When the sodium interstitial (Naᵢ) in 4H-silicon carbide [P6₃mc] (4H polytype, +1 charge state, defect concentration 1×10²⁰ cm⁻³, free-carrier scattering neglected, directionally averaged) is calculated with r2SCAN + T-matrix and Boltzmann transport (remark: this method missed its lab check on dopants that give free carriers; the defect's scattering is probably a little low), the relative reduction in κ_ph (300 K) is 32 % and the additional thermal resistivity at 300 K is 1.1 m K/kW.

We ran r2SCAN+rVV10 on the cobalt interstitial (Coᵢ) in tungstenite (tungsten disulphide) [P6₃/mmc] and found that its net atomic charge of Co from Bader analysis, defect charge state +1 is 0.69 e, its net atomic charge of Co from Bader analysis, defect charge state 0 is 0.49 e and its net atomic charge of Co from Bader analysis, defect charge state -1 is 0.37 e.

When the reaction Ru(tmm)(CO)3 → Ru(tmm)(CO)2* + CO* (Ru(tmm)(CO)3 = tricarbonyl(trimethylenemethane)ruthenium) on clean TiN(100) (1.16 nm² supercell) is calculated with RPBE//r2SCAN+rVV10 (remark: r2SCAN+rVV10 missed its lab check on barriers), the surface reaction barrier starting from the adsorbed state is 0.93 eV and the E_TS − E(separated reactants) is 1.55 eV.

We ran scalar-relativistic ωB97M-V on a neutral Br atom interacting with a neutral Rb atom in vacuum (lowest state found, E(AB) − E(A) − E(B)) (remark: not checked against measurements) and found that its interaction potential at an internuclear distance of 1.3 Å is 57.59 eV, its interaction potential at an internuclear distance of 1.4 Å is 40.56 eV, its interaction potential at an internuclear distance of 1.5 Å is 29.25 eV, its interaction potential at an internuclear distance of 1.6 Å is 20.86 eV, its interaction potential at an internuclear distance of 1.8 Å is 9.203 eV and its interaction potential at an internuclear distance of 2 Å is 2.697 eV.